Simulation summary

We ran RPBE//r2SCAN+rVV10 on the reaction As4(g) → As4* (adsorption of a growth species) on bare GaAs(001)-β2(2×4) (lateral cell area of 2.55 nm²) (remark: not checked against measurements) and found that its adsorption energy E_ads (negative if bound) is 0.10 eV.

When Nb2SnC MAX phase (P63/mmc) is calculated with r²SCAN (remark: not checked against measurements), the percentage C p character of the projected density of states at the Fermi level is 6 %.